DFT results

With WC, we obtain for the (0 0 1) surface of clinopyroxene FeNaGe₂O₆ (7.9-Å-thick slab) (remark: not the ground state) a vacuum work function of 6.1 eV.

With r²SCAN+D4+SOC, we obtain for Gaᵢ[0] in Ga₈Te₄SeS₃ in Pm (32-site supercell, all Δμ = 0 relative to the elemental phases) (remark: doubtful: it includes the strain energy of another functional's geometry) an E_form of 1.7 eV.

With vdW-DF-C09, we obtain for the (101) surface of V8Au in I4/mmm (11.6 Å film) (remark: doubtful: it includes the strain energy of another functional's geometry) a surface energy of 3.1 J m-2.

Calculations on a (110)-oriented film of Ga₂NP (~9 Å thick, indexed on the ordered crystal's axes) with DFT-PBEsol yield an E_vac − E_VBM of 5.4 eV.

With vdW-DF-cx, we obtain for the (0 1 0) surface of Pt₄La₃Ge₂ in C2/m (8.6-Å-thick slab) a vacuum work function of 3.5 eV.

With DFT-HSE06, we obtain for Zn(Mg) (site 1 of 2) in AgPt₁₂Mg₃ in P4/mmm (1 of 6 replaced) a substitution energy of 1.0 eV.

Calculations on the (101̄0) surface of potassium chromium disulfide in P3̄m1 (6.2-Å-thick slab) with HSE12 yield a net magnetic moment μ of 0.8 Bohr magnetons per atom.

Calculations on Zn(Te)[0] (site 1 of 2) in Zn₄S₂SeTe in P3m1 (48-site supercell, all Δμ = 0 relative to the elemental phases) with PET-OMAD-S (machine-learned potential) yield an E_form of 2.4 eV.